LiLa2RuO6 in C2/m, #12, -3.6% biaxial strain in the (001) plane by SevenNet-l3i5 (machine-learned potential) => elastic strain energy 19.15 meV/atom, half-trace of the in-plane stress tensor (compression negative) -7.099 GPa